Simulation summary

compound; case; method; remark; result
the gas-phase reaction Ga(SiH3)Cl2 → GaCl2 + SiH3; -; a collision-limit estimate on r²SCAN-D4//PBE0-D3(BJ); not checked against measurements; "log₁₀ of the upper-bound high-pressure-limit rate coefficient in s⁻¹ at 200 °C -12.2; log₁₀ of the upper-bound high-pressure-limit rate coefficient in s⁻¹ at 300 °C -7.0; log₁₀ of the upper-bound high-pressure-limit rate coefficient in s⁻¹ at 400 °C -3.4"
W on Hf's site in a stack of orthorhombic Hf0.5Zr0.5O2 between W(001) electrodes; 1.7 Å from the electrode's outer plane at interface 1, at a site bonded to 6 O, 7.5×10¹³ per cm²; LAK; "one site in one model; the defect moves or rebonds away from this site; includes another atom's leaving its site; far spins add noise; not checked against measurements"; formation energy at the electrode's Fermi level (against bcc W and hcp Hf) 2.56 eV